Calculated properties

formula	symmetry	system	method	remark	result
diamond cubic Si	Fd-3m	interstitial Ga, charge +1, atom: Si with 4 Si at 2.35 to 2.43 Å and 1 Ga at 2.49 Å, 2.5 Å from the defect	PBEsol ΔSCF on r²SCAN geometries	such values missed their lab check; one k-point can split like atoms by about 0.3 eV; the frozen core may make Si's shifts 10 to 20% too large	change in silicon 2p binding energy from its perfect-crystal value 0.58 eV
gas-phase formation of SiHCl3 and BH2Cl from SiCl4 and BH3 via ligand exchange	-	-	transition-state theory with Eckart tunneling on PW6B95-D3(BJ)//ωB97X-D3(BJ)	not checked against measurements	decadic logarithm of the reaction rate constant in cm³ per molecule per second at 100 °C in the high-pressure limit -19.8; decadic logarithm of the reaction rate constant in cm³ per molecule per second at 200 °C in the high-pressure limit -18.3; decadic logarithm of the reaction rate constant in cm³ per molecule per second at 300 °C in the high-pressure limit -17.3; decadic logarithm of the reaction rate constant in cm³ per molecule per second at 400 °C in the high-pressure limit -16.6
wurtzite Al0.75Sc0.25N with B on 8.33% of the cation sites	-	(0001) film at +1% biaxial strain, one quasi-random Al32Sc12B4N48 cell	r²SCAN+rVV10	this method missed its lab check	electromechanical coupling factor kt² 20.7 %
gaseous hafnium tetrabromide (HfBr4)	-	Hf atom (bonded to 4 Br), isolated molecule	r²SCAN ΔSCF on r²SCAN+rVV10 geometries	its lab check passed, but lacked some of these elements; its calibration, in a metal, may not carry over; less sure for a transition metal in a compound	Hf 4f7/2 photoelectron peak position on a vacuum-referenced binding-energy scale calibrated with one experimental line 23.88 eV